First-principles data

Mg$_{3}$Cd$_{4}$SeTe$_{6}$ (#8), (001)-plane biaxial strain: +1%; PET-OMat-S (machine-learned potential); ΔE vs. the undeformed cell 0.980 meV per atom; average in-plane normal stress (+ tensile, − compressive) 0.460 GPa
Sn$_{2}$GeSiO$_{8}$ (#6), +1.5% biaxial (001) strain at constant perpendicular cell length; rigid-ion Morse (force field); ΔE vs. the undeformed cell 7.662 meV per atom; average in-plane normal stress (+ tensile, − compressive) 7.618 GPa
WMoS$_{2}$Se$_{2}$ (#156), (0001)-plane biaxial strain: +2%; r2SCAN+rVV10; ΔE vs. the undeformed cell 12.25 meV per atom; average in-plane normal stress (+ tensile, − compressive) 4.926 GPa
GeSi$_{5}$N$_{8}$ (#6), (010)-plane biaxial strain: +1.5%; PET-MAD-S 1.6 (machine-learned potential); ΔE vs. the undeformed cell 7.777 meV per atom; average in-plane normal stress (+ tensile, − compressive) 7.628 GPa
Al$_{4}$PAs$_{3}$ (#38), +2.25% biaxial (001) strain at constant perpendicular cell length; PET-OMat-S+D3(BJ) (machine-learned potential); ΔE vs. the undeformed cell 11.39 meV per atom; average in-plane normal stress (+ tensile, − compressive) 3.515 GPa
Ta$_{2}$O$_{5}$ (#59), (001)-plane biaxial strain: +0.5%; DFT (PBE); ΔE vs. the undeformed cell 0.921 meV per atom; average in-plane normal stress (+ tensile, − compressive) 2.403 GPa
Hf$_{2}$Ti$_{2}$VN$_{5}$ (#166), uniaxial [11-20] strain of -3%; PET-OMAD-S (machine-learned potential); ΔE vs. the undeformed cell 9.668 meV per atom; uniaxial stress (tension positive) -10.35 GPa
GaAlN$_{2}$ (#160), uniaxial [11-20] strain of -1.5%; SevenNet-0+D3(BJ) (machine-learned potential); ΔE vs. the undeformed cell 2.148 meV per atom; uniaxial stress (tension positive) -4.147 GPa
ZrRuN$_{2}$ (#166), uniaxial [11-20] strain of +3%; SevenNet-0+D3(BJ) (machine-learned potential); ΔE vs. the undeformed cell 1.562 meV per atom; uniaxial stress (tension positive) 1.944 GPa
KGdCr2O6 (P4/mmm), -4.5% biaxial strain in the (001) plane, other dimensions held; PET-OMat-S (machine-learned potential); ΔE vs. the undeformed cell 54.76 meV per atom; average in-plane normal stress (+ tensile, − compressive) -19.51 GPa
PtPdGe$_{2}$ (#31), ε = +2% along [100], all other strain components zero; SevenNet-0 (machine-learned potential); ΔE vs. the undeformed cell 2.747 meV per atom; uniaxial stress (tension positive) 2.571 GPa
w-BN, uniaxial [11-20] strain of +1%; non-SCC DFTB (tight binding); ΔE vs. the undeformed cell 1.306 meV per atom; uniaxial stress (tension positive) 6.464 GPa
rock-salt CsCl (Fm-3m), -2% biaxial strain in the (001) plane; DFT (PBEsol); ΔE vs. the undeformed cell 4.666 meV per atom; average in-plane normal stress (+ tensile, − compressive) -0.893 GPa
In$_{3}$GaSe$_{4}$ (#156), (11-20)-plane biaxial strain: -0.5%; PBE+D3(BJ); ΔE vs. the undeformed cell 0.271 meV per atom; average in-plane normal stress (+ tensile, − compressive) -0.289 GPa
Bi2Sb2Se3Te3 (Cm), -3% uniaxial strain along [010], other dimensions held; PBE+D3(BJ); ΔE vs. the undeformed cell 7.365 meV per atom; uniaxial stress (tension positive) -2.698 GPa
LiIO3 (P63), +2% uniaxial strain along [0001]; DFT-LDA; ΔE vs. the undeformed cell 0.909 meV per atom; uniaxial stress (tension positive) 1.251 GPa
LaFe$_{4}$P$_{12}$ (#204), (001)-plane biaxial strain: +1%; DFT (PBEsol); ΔE vs. the undeformed cell 3.197 meV per atom; average in-plane normal stress (+ tensile, − compressive) 3.793 GPa
orthorhombic MgGeN$_{2}$ (#33), (100)-plane biaxial strain: +3%; PBE+D3; ΔE vs. the undeformed cell 17.97 meV per atom; average in-plane normal stress (+ tensile, − compressive) 7.665 GPa
In5P4As (R3m), +3% biaxial strain in the (0001) plane, other dimensions held; DFT (PBE); ΔE vs. the undeformed cell 19.45 meV per atom; average in-plane normal stress (+ tensile, − compressive) 3.589 GPa
A7 Sb, (0001)-plane biaxial strain: +2.25%; DFT-LDA; ΔE vs. the undeformed cell 8.587 meV per atom; average in-plane normal stress (+ tensile, − compressive) 2.268 GPa
Mo4SSeTe6 (P3m1), +0.8% biaxial strain in the (0001) plane; DFT-LDA; ΔE vs. the undeformed cell 1.398 meV per atom; average in-plane normal stress (+ tensile, − compressive) 1.361 GPa
K$_{2}$PdC$_{2}$ (#164), (10-10)-plane biaxial strain: -1.5%; DFT (PBEsol); ΔE vs. the undeformed cell 5.644 meV per atom; average in-plane normal stress (+ tensile, − compressive) -2.478 GPa
Ga3AlAs3Sb (Cm), +0.8% uniaxial strain along [001]; GFN1-xTB (tight binding); ΔE vs. the undeformed cell 0.345 meV per atom; uniaxial stress (tension positive) 0.587 GPa
SnPt$_{3}$S$_{2}$Se$_{6}$, free-standing 2D crystal, +1.6% uniaxial strain along the shortest lattice vector, other dimensions fixed; GFN1-xTB (tight binding); ΔE vs. the undeformed cell 1.710 meV per atom; in-plane uniaxial stress (+ tensile, − compressive) 0.879 N/m